Computed values

We ran PBEsol on an Ag6Zn7(110) slab in No. 139 and found that its surface energy is 1.00 J/m². When a Hg4BeSe5(100) slab in No. 82 is calculated with r²SCAN+rVV10, the surface energy is 0.33 J/m². We ran r2SCAN on the (110) surface of LaCu3Al2 in Cmmm and found that its surface energy is 1.31 J/m². When a Sr2PtZn3(31-2) slab in No. 8 is calculated with r2SCAN, the surface energy is 0.71 J/m². When a TaI2Cl2(031) slab in No. 71 is calculated with r²SCAN+rVV10, the surface energy is 0.15 J/m². We ran r2SCAN on a CuCd2GaS4(102) slab in No. 121 and found that its surface energy is 0.50 J/m². We ran r2SCAN on a Mo7Tc(211) slab in No. 229 and found that its surface energy is 3.10 J/m². When a NiAs-type IrSn(21-30) slab is calculated with r2SCAN, the surface energy is 1.56 J/m². We ran r2SCAN on the (011) surface of Gd4Ga2O9 in P21/c and found that its surface energy is 1.11 J/m². We ran r2SCAN on the (11-23) surface of LaYO2 in R-3m and found that its surface energy is 0.82 J/m². When a Pd25Ge9(11-21) slab in No. 147 is calculated with r²SCAN+rVV10, the surface energy is 1.82 J/m². We ran r²SCAN+rVV10 on the (101) surface of BiInS3 in P21/m and found that its surface energy is 0.39 J/m². We ran r2SCAN on a LiHg3(30-31) slab in No. 194 and found that its surface energy is 0.38 J/m². We ran PBEsol on a Sr2Cu2In(013) slab in No. 71 and found that its surface energy is 0.75 J/m². When a PdTe4(010) slab in No. 53 is calculated with r²SCAN+rVV10, the surface energy is 0.23 J/m². We ran r2SCAN on an Al2GeTe(113) slab in No. 115 and found that its surface energy is 0.73 J/m². When a NbAl2(012) slab in No. 62 is calculated with r2SCAN, the surface energy is 1.93 J/m². When a Co2Si3(0001) slab in No. 194 (non-spin-polarized) is calculated with r2SCAN, the surface energy is 1.86 J/m². When the (100) face of YGG (yttrium gallium garnet) is calculated with r2SCAN (remark: may be polar), the surface energy is 1.70 J/m². We ran r2SCAN on a CoGeS(11-1) slab in No. 14 (non-spin-polarized) and found that its surface energy is 1.39 J/m². When a CuZn3InS5(01-2) slab in No. 1 is calculated with r2SCAN, the surface energy is 0.48 J/m². When the (010) surface of Pb2PtO4 in P42/mbc is calculated with r2SCAN, the surface energy is 0.45 J/m². We ran r2SCAN on a Ti3W2O12(001) slab in No. 60 and found that its surface energy is 0.52 J/m². We ran r2SCAN on the (10-10) surface of Li3MgGa2 in P63/mmc and found that its surface energy is 0.69 J/m².